Crystal & Space group & Method & Result \\
\hline
CaCuZn₄ & Pmma & DFT-r2SCAN & interband ε2 (3 eV) 10; interband ε2 (5 eV) 3.4 \\
Ag₂La₂Sr & P4/mbm & DFT-r2SCAN & interband ε2 (0.5 eV) 80; interband ε2 (0.75 eV) 43; interband ε2 (1 eV) 38; interband ε2 (1.25 eV) 27; interband ε2 (1.5 eV) 16; interband ε2 (2 eV) 11 \\
CaGa₄Pt₂Sc & Amm2 & DFT-r2SCAN & interband ε2 (3 eV) 11; interband ε2 (5 eV) 7.8 \\
OPb₃Zr₅ & P6₃/mcm & DFT-r2SCAN & interband ε2 (3 eV) 14; interband ε2 (5 eV) 11 \\
CuP₂Ti₆ & P-62m & DFT-r2SCAN & interband ε2 (0.5 eV) 38; interband ε2 (0.75 eV) 31; interband ε2 (1 eV) 36; interband ε2 (1.25 eV) 35; interband ε2 (1.5 eV) 29; interband ε2 (2 eV) 23 \\
As₄La₃Y & Cmmm & r²SCAN+rVV10 & interband ε2 (3 eV) 9.0; interband ε2 (5 eV) 8.0 \\
Ga₂Nb₂Ti₃ & R-3m & DFT-r2SCAN & interband ε2 (0.5 eV) 62; interband ε2 (0.75 eV) 43; interband ε2 (1 eV) 31; interband ε2 (1.25 eV) 35; interband ε2 (1.5 eV) 30; interband ε2 (2 eV) 26 \\
VRe & Pm-3m & DFT-r2SCAN & interband ε2 (3 eV) 23; interband ε2 (5 eV) 16 \\
RhSc₈ & I4/mmm & DFT-r2SCAN & interband ε2 (0.5 eV) 63; interband ε2 (0.75 eV) 42; interband ε2 (1 eV) 33; interband ε2 (1.25 eV) 28; interband ε2 (1.5 eV) 22; interband ε2 (2 eV) 13 \\
Al₂InY₂ & P4/mbm & DFT-r2SCAN & interband ε2 (3 eV) 14; interband ε2 (5 eV) 7.5 \\
BaCeCuS4 & P21/m & DFT-r2SCAN & interband ε2 (0.5 eV) 8.2; interband ε2 (0.75 eV) 16; interband ε2 (1 eV) 10; interband ε2 (1.25 eV) 9.2; interband ε2 (1.5 eV) 9.0; interband ε2 (2 eV) 4.6 \\
Y3Cu4Zn2 & C2/m & DFT-r2SCAN & interband ε2 (3 eV) 5.8; interband ε2 (5 eV) 5.2 \\